Computed values

- Zr4As5 (space group P63/mmc): r2SCAN density 6.25 g/cm^3, cohesion energy 5.21 eV/atom, density of states at the Fermi level 0.402 per eV per atom
- KLiTh2O5 (space group I4/mcm), (001) surface: r2SCAN ionization potential 2.9 eV
- Ga13Rb3As10 (space group Pm-3): HSE06 calculated E_gap 0.2 eV
- SnIn5Cu3 (space group P3m1): r2SCAN density 7.79 g/cm^3, energy above the lowest-energy combination of other phases 10 meV per atom, cohesion energy 3.05 eV/atom, density of states at the Fermi level 0.33 per eV per atom
- BPH (space group Cm), point defect Si_P: a hydrogen-like model (on r2SCAN+rVV10's band mass) (remark: a hydrogen-like estimate) depth of the impurity acceptor level above the top of the valence band 0.20 eV, deepest defect transition level, from the nearer of the VBM and CBM 0.20 eV
- rutile HfO2 (space group P42/mnm), interstitial H: the study of a defect in DD-RSH-CAM (with r2SCAN's lattice and size correction) donor ionisation energy E_C − E_D calculated with DD-RSH-CAM 1.83 eV, defect acceptor level above the VBM (DD-RSH-CAM) 5.08 eV, deepest defect level from the nearest band edge (DD-RSH-CAM) 1.83 eV, DD-RSH-CAM formation energy of H_i⁺ at the VBM referenced to H2 gas -2.97 eV
- Pd24CuPr4K3O32 (space group Imm2): PBEsol average volume per atom 12 Å³/atom
- Sc6K2S9 (space group P-31m): r2SCAN modulus of elasticity in shear 25 GPa, tensile modulus 62 GPa